HSE06 hybrid DFT predicts that the (11-20) surface of WAlN2 (P3m1) (4.5 Å film) (remark: doubtful: it includes the strain energy of another functional's geometry) has an E_surf of 1.8 J m-2.

Experiment gives TiO2 (rutile, P42/mnm) an electron affinity of 3.9 eV (approximate). DFT (PBEsol) predicts that the (110) face of rutile TiO₂ (P4₂/mnm, No. 136) (film 6.5 angstroms in thickness) has an E_vac − E_CBM of 5.1 eV.

DFT (PBEsol) gives Rb₄K₄Ag₄AsP₃ (Cm, No. 8) a formation enthalpy of -0.3 eV atom⁻¹.

r2SCAN+rVV10 predicts that a freestanding sheet of tungsten tin sulfide (WSnS₄) (Pmmn, No. 59) (2L) has a nearest-neighbor distance averaged over all atoms of 2.444 Å, a distance between the outermost atomic planes of 9.093 Å and an average spacing between adjacent layers of 5.994 Å.

HISS predicts that Cd₇S₂Te₅ (R3m, No. 160) has a calculated largest E_g near the Fermi energy of 1.279 eV and a calculated HOMO-LUMO gap of 1.279 eV.

WC predicts that the (110) surface of LiScPdSn (F-43m) (11.4 Å film) has a work function φ of 2.9 eV.

mBJ predicts that C_N in barium zirconium nitride (BaZrN₂) (I4̄2d, No. 122) (with 25% carbon) has a total spin magnetic moment of the cell of 1 μB and a maximum spin magnetic moment on a single atom of 0.347 μB.

PET-OMat-S (machine-learned potential) gives TiCuGeSi (P4/nmm) a wavenumber of the lowest-lying optical phonon at the Brillouin zone centre (negative if imaginary) of 124.9 1/cm.